DFT results

AM05 gives a two-dimensional (2D) nanosheet of PbO (biaxially strained in plane by +0.5%) an ionization potential of 4.15 eV.
rev-vdW-DF2 predicts that MoReTe4 (space group C2/m) (uniaxial strain ε = +1.2% along [010]) has a computed band gap of 0.00 eV.
DFT (PBEsol) gives Y2BiO2 (space group I4/mmm) ((001) in-plane biaxial strain of -0.75%) an energy relative to the unstrained cell of 1.334 meV/atom and a mean in-plane stress, positive in tension of -1.476 GPa.
DFT (PBE) predicts that Bi2O2Se (space group I4/mmm) (uniaxial strain ε = -0.75% along [001]) has a mean transverse strain of 0.137 %.
DFT-LDA predicts that Ge2SbInTe5 (space group P3m1) has a formation energy of -0.14 eV per atom.
DFT (PBEsol) gives ordered Ba0.5Ca0.5FeO3 (space group P4/mmm) (treated as non-magnetic) a lattice constant a of 3.849 Å, a density of 5.947 g/cm³ and a mean distance to the nearest neighbour of 2.016 Å.
DFT (PBEsol) gives ordered Si0.5Ge0.5 (space group Pmma) ((100) in-plane biaxial strain of -1.2%) a volume of 21.1 Å³ per atom.
r2SCAN meta-GGA predicts that TiTaSiGe (space group Pmmn) ((100) in-plane biaxial strain of -1.2%) has a volume of 15.5 Å³ per atom.
DFT (PBEsol) predicts that Zr2CSi (space group Pmmn) (at 12 GPa) has a density of states within about 0.2 eV of the Fermi level of 0.273 states/eV per atom.
GLLB-SC predicts that InGaAl4P6 (space group C222) (+1.5% uniaxial strain along [010]) has a hole mass (harmonic mean over directions) of 0.339 m_e.
LAK gives HgZnBiI (space group P3m1) (remark: doubtful: it includes the strain energy of another functional's geometry) a formation energy of -0.16 eV per atom.
MACE-MPA-0 (machine-learned potential) gives Pb4Sb2O (space group I4/mmm) a volume of 28.9 Å³ per atom.